Calculated properties

compound	system	theory	remark	specific resistance added to the clean boundary's [fΩ m²]	specific resistance [fΩ m²]	mean electron reflection probability [%]	Landauer conductance per area [×10¹⁵ S/m²]
Si-decorated Σ13 [-111](431) symmetrical tilt boundary in fcc copper	substituting for Cu, 1.02 solute atoms per nm²	LAK + Landauer transport	the same calculation in r2SCAN missed its lab check on pure metals' clean boundaries; may not be converged	0.033	0.180	17.2	0.9561
B substituting for Si at the Σ9 (221)[1-10] symmetric tilt grain boundary in fluorite CoSi2	0.79 solute atoms per nm²	r2SCAN + Landauer transport	this method missed its lab check on pure metals' clean boundaries; may not be converged	-0.030	1.95	61.3	0.3140
Ni substituting for Si at the (131) twin boundary in C54 TiSi2	1.37 solute atoms per nm², with a the shortest axis and c the longest	r2SCAN + Landauer transport	this method missed its lab check on pure metals' clean boundaries; may not be converged	-0.090	1.86	53.7	0.2892
O solute at the Σ9 (114)[1-10] STGB in fcc Ir	substituting for Ir, 3.19 solute atoms per nm²	PBEsol + Landauer transport	the same calculation in r2SCAN missed its lab check on pure metals' clean boundaries; a lower structure may exist; may not be converged	0.145	0.688	58.7	0.8530
fcc Rh Σ3(111)[1-10] symmetric tilt GB (coherent twin) with Sn solute	substituting for Rh, 3.2 solute atoms per nm²	LAK + Landauer transport	the same calculation in r2SCAN missed its lab check on pure metals' clean boundaries; the solute hardly binds there; the solute's site lies off the boundary plane; may not be converged	0.231	0.299	40.1	1.341